Calculated properties

- CeAl₂Ge₂ (P3̄m1): PBEsol lattice parameter a 4.240 Å, c-axis length 6.777 Å
- InGa₄NAs₄ (R3m), aluminum incorporated on the gallium sublattice (AlGa) (site 1 of 4), 1 of 16 replaced: r2SCAN lattice parameter a 3.919 Å, c-axis length 47.83 Å, mean dopant–neighbour distance over the 4 closest atoms 2.425 Å, change in cell volume per atom 0.036 %
- InGaAl3N5 (Cm), O substituting for N (next to 2 Al, 1 Ga and 1 In), 1 in 15: r2SCAN lattice parameter a 10.65 Å, b lattice parameter 3.184 Å, c-axis length 7.864 Å, mean dopant–neighbour distance over the 4 closest atoms 2.052 Å, change in cell volume per atom 0.855 %
- Ga₇Te₁₀ (R32), platinum incorporated on the tellurium sublattice (PtTe) (site 3 of 5), 1 of 20 replaced: r2SCAN lattice parameter a 14.71 Å, c-axis length 17.95 Å, mean dopant–neighbour distance over the 2 closest atoms 2.374 Å, change in cell volume per atom 0.501 %